Within r2SCAN+rVV10, In6GaP4As3 (R3m) is found to have a volume of 25.8 Å³ per atom.